| compound | space group | method | result |
|---|---|---|---|
| Pd(001) on ZrSiO4(100) (zircon structure) | - | r2SCAN+rVV10 | equilibrium interface separation deq 1.85 Å |
| Cmcm TiSi2(010) on Pm-3m KZnF3(100) | - | r2SCAN+rVV10 | shortest interfacial contact distance 2.03 Å; interface dipole potential step ΔV -0.0499 eV |
| Ge–SiGe (62.5% Ge) heterointerface, coherently strained to (001)-oriented Si₀.₃₇₅Ge₀.₆₂₅ | - | HSE06 with spin–orbit coupling | conduction-band offset (Si₀.₃₇₅Ge₀.₆₂₅ minus Ge) -0.145 eV; valence-band offset (Ge minus Si₀.₃₇₅Ge₀.₆₂₅) 0.388 eV; computed bandgap of Ge 0.695 eV; computed bandgap of Si₀.₃₇₅Ge₀.₆₂₅ 0.938 eV |
| Ti4GeSi3 | P21/m | DFT (r2SCAN) | atomic volume 15.0 Å^3/atom |
| KBr (100) on an InGaSb₂ (001) [zincblende (100)] substrate, fit 2 | - | r2SCAN+rVV10 with HSE06 band edges | valence-band offset (KBr minus InGaSb₂) -3.47 eV; conduction-band offset (KBr minus InGaSb₂) 1.93 eV |
| Fm-3m HgF2(111) on P63/mmc WSe2(0001) | - | r2SCAN+rVV10 with HSE06 band edges | valence-band offset (HgF₂ minus WSe₂) -2.41 eV; conduction-band offset (HgF₂ minus WSe₂) -1.34 eV |
| Pnnm RuP2(101) on Pnnm FeP2(101) | - | r2SCAN+rVV10 | separation work 4.01 J/m^2; shortest interfacial contact distance 2.24 Å; interface dipole potential step ΔV 0.256 eV |
| InVO₄ (010) on a TiO₂ (110) (P4₂/mnm) substrate | - | r2SCAN+rVV10 with HSE06 band edges | valence-band offset (InVO₄ minus TiO₂) -2.47 eV; conduction-band offset (InVO₄ minus TiO₂) -1.20 eV |